DFT results

Q: What does transition-state theory on HSE06-D3(BJ)//r²SCAN+rVV10 give for the reaction Ru(tmm)(CO)3 → Ru(tmm)(CO)2* + CO (Ru(tmm)(CO)3 = tricarbonyl(trimethylenemethane)ruthenium) at a full inhibitor layer of (dimethylamino)dimethyl(octyl)silane (bound by SiMe2(nOct)(NMe2) + H* → SiC10H23* + C2H7N; 2.8 per nm²), less one molecule per cell, on amorphous SiO2 with 4.1 OH per nm² (1.45 nm² cell, gas at 10 Pa) (remark: not checked against measurements; an unconfirmed saddle; one patch of a glass that a learned potential made; the reference layer relaxed to a lower form; the slab has a lower form; with estimated vibrations)?
A: The Arrhenius activation energy E_a with the adsorbed state as initial state, T = 250 °C is 1.86 eV, the log10 of the first-order rate constant for reaction of the adsorbed species, in s⁻¹, at 250 °C is -6.0, the lg(k_rev/s⁻¹), T = 250 °C is 9.0 and the log10 of the reaction probability at 250 °C is -18.3.

Q: What does transition-state theory on optB88-vdW//r²SCAN+rVV10 give for the reaction Hf(NMe2)4 → HfC8H24N4(H)* (in which the surface's O-H bond parts, with what it took from the surface in brackets; Hf(NMe2)4 = tetrakis(dimethylamido)hafnium) at a full inhibitor layer of isopropanol (bound by iPrOH + OH* → C3H7O* + H2O; 5.0 per nm²) on a-HfO2 with a surface OH coverage of 6.7 per nm² (10 Pa gas pressure, 1.19 nm² cell) (remark: not checked against measurements; one patch of a glass that a learned potential made; with estimated vibrations)?
A: The Arrhenius activation energy E_a with the adsorbed state as initial state, T = 250 °C is 2.15 eV, the log10 of the first-order rate constant for reaction of the adsorbed species, in s⁻¹, at 250 °C is -10.8 and the log10(forward TOF / s⁻¹) at 250 °C, without the back reaction is -17.3.

Task: estimate the transition-state theory on r²SCAN+rVV10 result for the reaction [C2H5S2]* + Ru(tmm)(CO)3 → [C2H5S2]Ru(tmm)(CO)2* + CO (Ru(tmm)(CO)3 = tricarbonyl(trimethylenemethane)ruthenium) at a full inhibitor layer of 1,2-ethanedithiol (bound by ethanedithiol → C2H5S2* + ½ H2; 3.4 per nm²), less one molecule per cell, on bare TiN(100) (1.78 nm² cell, gas at 10 Pa) (remark: not checked against measurements; a higher saddle may lie on the way; an unconfirmed saddle; the reference layer relaxed to a lower form; with estimated vibrations).
Answer: Arrhenius activation energy E_a with the adsorbed state as initial state, T = 250 °C 1.77 eV, log10 of the prefactor of the reaction from the adsorbed state in s⁻¹ at 250 °C 13.1, log10 of the first-order rate constant for reaction of the adsorbed species, in s⁻¹, at 250 °C -4.0 and log10 of the reaction probability at 250 °C -14.6